DFT results

DFT-PBEsol predicts that PbGeSO6 (P312, #149) has a volume per atom of 12.0 A^3/atom.